Calculated properties

The reaction SiHCl3(g) → SiHCl2* + Cl* (dissociative adsorption) at two bonded surface atoms (bare Si and bare Si) on otherwise H-saturated Si(110) (cell cross-section 1.25 nm² parallel to the surface) was studied in r²SCAN+rVV10 (remark: not checked against measurements), where its E_ads of the unreacted molecule (negative = bound) equals -0.37 eV and its overall reaction energy, from the separated reactants to the product equals -2.38 eV.
The reaction O-H* + SiH3(NiPr2) → O-SiH3* + HNiPr2 (first ligand exchange) on SiO₂(101) surface (α-cristobalite) bearing 4.9 OH/nm² as single silanols (cell cross-section 1.63 nm² parallel to the surface) was studied in RPBE//r²SCAN+rVV10 (remark: not checked against measurements), where its E_ads of the unreacted molecule (negative = bound) equals 0.27 eV, its E(separated products) − E(separated reactants) equals -0.70 eV, its E(adsorbed products) − E(separated reactants), before desorption equals -0.07 eV and its energy of desorption of the gaseous product equals -0.64 eV.